According to DFT (r2SCAN), the (110) face of rock-salt DyP (DyP-terminated, with DyP beneath) has a surface energy σ of 1.64 J/m^2.
According to hybrid DFT (HSE06), the N_{O} defect in cubic Y2O3 has a zero-phonon line for electron capture in charge state 0 of 3.21 eV, a lattice relaxation energy for electron capture by the 0 charge state of 1.09 eV, an avg. phonon energy (e⁻ capture at q = 0) of 52 meV, a lower-bound estimate of the Huang–Rhys parameter S for electron trapping in charge state 0 of 21.1, a classical energy barrier to non-radiative electron capture by the defect in charge state 0 of 1.03 eV and a photoluminescence peak energy for radiative recombination of a conduction-band electron with the defect in charge state 0 of 2.12 eV.
According to r²SCAN with HSE06 band edges, the V_{O} defect in inverse spinel MgGa2O4 (P4122) (site 8d at 0.01 0.26 0.75) (remark: further charges may be stable) has a double donor level (2+/+) above Ev of 2.81 eV, a double donor level (2+/+) below Ec of 1.94 eV, a donor level (+/0) above Ev of 2.89 eV and a donor ionization energy (+/0) of 1.87 eV.
At the DFT (r2SCAN) level, Si on Zn's site next to Sn on Zn's site in wurtzite ZnO (P63mc) shows a metastable triple donor level (3+/2+) above Ev of 0.36 eV.
According to hybrid DFT (HSE06), Ga_{Ti}–H_{i} in rutile TiO2 (P42/mnm) (remark: sensitive to the host's soft mode) has a spin magnetic moment in the 0 charge state of 0 Bohr magnetons and a spin magnetic moment in the -1 charge state of 1 Bohr magnetons.
At the hybrid DFT (HSE06) level, Al_{Si}–N_{O} in alpha-quartz SiO2 (P3221) (remark: the host may rearrange around Al_Si–N_O(+2)) shows a double donor level (2+/+) above Ev of 0.65 eV and a double donor level (2+/+) below Ec of 7.14 eV.
According to r²SCAN with HSE06 band edges, the Cr_{Mg} defect in BiMgVO5 (P21/c) (in the growth that favours it most) (remark: further charges may be stable) has a midgap formation energy of -0.33 eV.
At the r²SCAN with HSE06 band edges level, the S_{F} defect in PtF4 (Fdd2) (site 16b at 0.12 0.09 0.26, in the growth that favours it most) shows a midgap formation energy of 2.65 eV.
At the DD-RSH-CAM level, O vacancy in La3YO6 (Ia-3) (remark: further charges may be stable) shows a double donor level (2+/+) above Ev of 3.82 eV, a double donor level (2+/+) below Ec of 2.05 eV, a donor level (+/0) above Ev of 4.90 eV and a donor ionization energy (+/0) of 0.97 eV.
At the hybrid DFT (HSE06) level, the (111) face of B20 RuSi (terminated by half a layer of Ru, with Si beneath, from the bulk band edges) shows a conduction band minimum below the vacuum level of 4.27 eV.
According to hybrid DFT (HSE06), the (101) surface of LaRhS3 (Pnma) (ending in S over La, from the bulk band edges) has an ionisation energy of 5.58 eV.
At the hybrid DFT (HSE06) level, the C_{O} defect in Ba3SiO5 (I4/mcm) (site 16l at 0.13 0.63 0.34) shows a triple donor level (3+/2+) above Ev of 0.84 eV, a triple donor level (3+/2+) below Ec of 4.17 eV, a double donor level (2+/+) above Ev of 1.00 eV, a double donor level (2+/+) below Ec of 4.01 eV, a donor level (+/0) above Ev of 1.52 eV and a donor ionization energy (+/0) of 3.50 eV.